Compound	Symmetry	Theory	Volume per atom [Å3/atom]
Ti5VC3	C2/m	r2SCAN	12.7
Fe10AlB3	Fm-3m, no. 225	r2SCAN	10.8